{"compound": "In₀.₅Ga₀.₅As (110) surface, bare before adsorption, with 2.7 × 10¹⁴ Cl atoms/cm² adsorbed", "system": "reaction Cl(g) → Cl(surface), surface unit cell of 1.46 nm²", "method": "r2SCAN+rVV10", "remark": "this method missed its lab check on metals; a rebuilt layer, which a real surface needn't reach; the alloy is an ordered stand-in", "mean reaction energy (from zero up to this coverage) [eV]": -3.34}
{"compound": "Cl-covered Au(100) at a coverage of 3.0 Cl atoms/nm², starting from the clean surface", "system": "reaction 1/2 Cl2(g) → Cl(surface), surface unit cell of 1.34 nm²", "method": "rev-vdW-DF2//r2SCAN+rVV10", "remark": "r2SCAN+rVV10 missed its lab check", "mean reaction energy (from zero up to this coverage) [eV]": -1.31, "mean reaction energy (from 0.7 per nm² up to this coverage) [eV]": -1.31}
{"compound": "initially bare Al(100), after adsorbing 12.6 Br per nm²", "system": "reaction Br(g) → Br(surface), 1.27 nm² cell", "method": "r2SCAN+rVV10", "remark": "this method missed its lab check; a rebuilt layer, which a real surface needn't reach", "mean reaction energy (from zero up to this coverage) [eV]": -3.12}
{"compound": "initially bare InP(110), after adsorbing 10.9 I per nm²", "system": "reaction I(g) → I(surface), 1.47 nm² cell", "method": "RPBE//r2SCAN+rVV10", "remark": "r2SCAN+rVV10 missed its lab check on metals; a rebuilt layer, which a real surface needn't reach", "mean reaction energy (from zero up to this coverage) [eV]": -1.47}
{"compound": "germanium (100)-(2×1) whose dimers each hold one OH and one hydrogen, all OH on the same side of the row, after 2.3 OH per nm² are replaced by chlorine", "system": "reaction OH(surface) + 1/2 Cl2(g) → Cl(surface) + 1/2 O2(g) + 1/2 H2(g), surface unit cell of 1.28 nm²", "method": "rev-vdW-DF2//r2SCAN+rVV10", "remark": "r2SCAN+rVV10 missed its lab check on metals", "mean reaction energy (from zero up to this coverage) [eV]": 0.96}
{"compound": "4H polytype SiC(112̄0), adsorbed H coverage 7.5 nm⁻² on the initially clean surface", "system": "reaction H(g) → H(surface), surface unit cell of 1.07 nm²", "method": "HSE06//r2SCAN+rVV10", "remark": "r2SCAN+rVV10 missed its lab check on metals", "mean reaction energy (from zero up to this coverage) [eV]": -3.56}
{"compound": "initially bare α-MoO3(010), after adsorbing 10.8 HF per nm²", "system": "reaction HF(g) → HF(surface, split or whole), 1.29 nm² cell", "method": "RPA@PBEsol//r2SCAN+rVV10", "remark": "not checked against measurements; a rebuilt layer, which a real surface needn't reach; the slab may be too thin", "mean reaction energy (from zero up to this coverage) [eV]": -0.34}
{"compound": "initially bare Nb(110), after adsorbing 9.8 I per nm²", "system": "reaction 1/2 I2(g) → I(surface), 0.92 nm² cell", "method": "r2SCAN+rVV10", "remark": "this method missed its lab check; a rebuilt layer, which a real surface needn't reach", "mean reaction energy (from zero up to this coverage) [eV]": -2.20, "mean reaction energy (from 6.5 per nm² up to this coverage) [eV]": -0.72}